At the HISS level, the indium gallium aluminum phosphide In2Ga4AlP7 (No. 44) (-2% axial strain in the [100] direction) shows a calculated lowest direct band-gap energy E_dir of 2.330 eV.